Simulation summary

compound & space group & case & method & calculated band gap [eV] \\
\hline
Cd2SeTe & R3m & at p = 3 GPa & vdW-DF-cx & 0.35 \\